Computed values

SCAN+rVV10 gives neutral interstitial O in BaMoSbO6 (P312) (supercell size: 27 atoms) a near-Fermi-level density of states (DOS, window half-width ≈ 0.4 eV) of 0.105 states/eV per atom.
DFT-PBEsol predicts that Pt incorporated on the In sublattice in D019 Ti3In (1 of 6 replaced) has a near-Fermi-level density of states (DOS, window half-width ≈ 0.4 eV) of 1.303 states/eV per atom.
mBEEF gives Re incorporated on the Si sublattice (site 2 of 2) in Pd2Si (P-62m) (dopant: Re, 11.1%) a near-Fermi-level density of states (DOS, window half-width ≈ 0.4 eV) of 0.315 states/eV per atom.
DFT-PBEsol gives Ta4N5 (I4/m) a near-Fermi-level density of states (DOS, window half-width ≈ 0.4 eV) of 0.193 states/eV per atom.